Q: What does DFT-LDA give for Ag2Cu [P4/nmm] (remark: doubtful: it includes the strain energy of another functional's geometry)?
A: The ΔEf is 0.1 eV per atom.